Simulation summary

AlN in F-43m, at 3 GPa by PET-MAD-S 1.6 (machine-learned potential) → relative enthalpy (H − H_wurtzite) 13.23 meV per atom
InN in F-43m, cubic, at 3 GPa by DFT (PBEsol) → relative enthalpy (H − H_wurtzite) 11.21 meV per atom, G_H 46.38 GPa, E_VRH 125.2 GPa